| Formula | Symmetry | Functional | Result |
|---|---|---|---|
| C20H28NiS6 | P-1 | r²SCAN+rVV10 | mean Ni Bader volume 13.4 Å^3; mean C Bader volume 9.3 Å^3; mean H Bader volume 6.7 Å^3; mean S Bader volume 25.2 Å^3 |
| Ta2VB6 | P6/mmm | r2SCAN | mean Ta Bader volume 11.2 Å^3; mean V Bader volume 8.2 Å^3; mean B Bader volume 7.9 Å^3 |
| SrPd9Al2 | I41/amd | r2SCAN | mean Sr Bader volume 18.0 Å^3; mean Pd Bader volume 18.7 Å^3; mean Al Bader volume 6.3 Å^3 |
| NiInGa4 | P21/m | r2SCAN | mean Ni Bader volume 14.2 Å^3; mean In Bader volume 20.3 Å^3; mean Ga Bader volume 16.9 Å^3 |
| Rh2SnTe | P21/c | r2SCAN | mean Rh Bader volume 17.9 Å^3; mean Sn Bader volume 18.4 Å^3; mean Te Bader volume 21.3 Å^3 |
| Gd3ReO8 | P21/c | r2SCAN | mean Gd Bader volume 14.0 Å^3; mean Re Bader volume 8.5 Å^3; mean O Bader volume 12.5 Å^3 |
| Ir4Sn3Ge | Pm | r2SCAN | mean Ir Bader volume 20.9 Å^3; mean Sn Bader volume 16.7 Å^3; mean Ge Bader volume 14.1 Å^3 |
| YScMg6 | P4/mmm | r2SCAN | mean Y Bader volume 23.8 Å^3; mean Sc Bader volume 20.1 Å^3; mean Mg Bader volume 24.0 Å^3 |